Ti6Ge2N9 (#164) by r²SCAN, from the optical spectrum -> conduction-electron plasma energy 3.92 eV
Bi2CaBa2 (#36) by r²SCAN+rVV10 -> atomic volume 43 Å3/atom
GaRa3N3 (#62), temperature: 300 by DFT-r2SCAN -> lattice thermal conductivity along [001] at room temperature obtained by solving the BTE with r2SCAN force constants 0.59 W/m-K
BiInLaSb (#11) by phonons alone in PBEsol, at 300 K, with spin-orbit coupling -> ρ_ph(300 K) with SOC 32.77 μΩ cm, electron MFP at room temperature, SOC included 10.5 nm